DFT results

- IrRh$_{2}$CoO$_{8}$ (Cmmm): r2SCAN density of states N(E) averaged over approximately E$_{F}$ ± 0.4 eV 0.512 states/eV per atom
- Hf6RuGa2 (P-62m), Ge substituting for Ga, 1 in 6: r²SCAN+SOC substitution energy E$_{sub}$ -0.6 eV
- Li$_{2}$PtH$_{6}$ (lithium hexahydridoplatinate(IV)) (Fm$\bar{3}$m), Cr-on-Pt substitution, 1 in 8: PBEsol substitution energy E$_{sub}$ 5.1 eV
- Ge$_{2}$OF$_{4}$ (Cc), neutral F vacancy (site 1 of 4), 28-atom cell: HSE06 computed largest energy gap near the Fermi level 2.583 eV, computed E$_{LUMO}$ − E$_{HOMO}$ 2.295 eV, total spin moment m$_{s}$ of the cell 1 Bohr magnetons
- AuAg$_{4}$In (P3m1), (11$\bar{2}$0) surface plane, 7.4 Å film: HSEsol (remark: doubtful: it includes the strain energy of another functional's geometry) surface energy 0.9 J/m2
- Cs4RuO4 (I4/m), (100) surface, 8.5 Å film: PBEsol (remark: not the ground state) largest on-site spin moment 1.011 Bohr magnetons
- Sr3Ca5 (R-3m): PBEsol density of states N(E) averaged over approximately E$_{F}$ ± 0.2 eV 1.212 states/eV per atom, isotropic shear modulus μ (Hill approximation) 7.68 GPa, Hill Young's modulus E$_{H}$ 19.77 GPa, single-crystal elastic constant C11 31.13 GPa, single-crystal elastic constant C12 9.46 GPa, single-crystal elastic constant C13 6.45 GPa
- MnFe$_{2}$CoNi$_{2}$ (P4/mmm), (1 1 0) surface plane, 5.2 Å film: r2SCAN density of states N(E) averaged over approximately E$_{F}$ ± 0.2 eV 0.768 states/eV per atom, spin polarization near the Fermi level -63.53 %, largest on-site spin moment 4.058 Bohr magnetons